| Compound | Space group | System | Functional | Remark | Isotropic ²⁷Al hyperfine coupling a [MHz] | Axial ²⁷Al hyperfine coupling b (A∥ = a + 2b) [MHz] |
|---|---|---|---|---|---|---|
| alpha-Al2O3 | R-3c, rhombohedral | vacancy-H pair (Vac_Al–H_i), charge 0, spin 1, about C1 symmetry, nucleus: Al with 6 O at 1.82 to 1.99 Å, 4.91 Å from the atom with the most spin | DD-PBE0 on HSE06 geometries | the ground state is unsure; the isotropic part lacks core polarization | -11.4 | 0.66 |
| wurtzite AlN | P63mc | P on Al's site, charge +1, spin 1/2, about Cs symmetry, nucleus: Al with 4 N at 1.87 to 1.93 Å, 3.18 Å from the atom with the most spin | r2SCAN on HSE06 geometries | this charge is never the stable one; the isotropic part lacks core polarization | 75.6 | 4.11 |